Task: estimate the PBEsol ΔSCF on r2SCAN+rVV10 geometries result for a C atom (bonded to 3 H and C; 2.1 Å above the adsorbate-free surface's top heavy atom) of intact adsorbed InEt3 on clean amorphous InGaZnO4 (adsorbate coverage of 0.86 per nm²) (remark: its lab check passed, but had no case like this; one small patch, and a learned potential made the glass; at best metastable, as a reacted form is lower).
Answer: C 1s binding energy (referenced to the vacuum level of the adsorbate-free surface, calibrated to one measured line) 290.02 eV

Q: What does DFT (PBEsol) give for the band of the rock of CH3 bonded to Si (mixed with the antisymmetric Si-C stretch of CH3 bonded to Si; the 2nd highest in wavenumber of 3 such; 2 modes per cell) at the reacting site after the step O-H* + SiMe3Cl → O-SiMe3* + HCl on amorphous SiO2 with a surface OH density of 4.1 nm⁻² (cell area 1.5 nm²) (remark: such values missed their lab check in r2SCAN+rVV10; one small patch, and a learned potential made the glass; the product may have lower forms)?
A: The intensity-weighted average harmonic wavenumber is 734 cm⁻¹.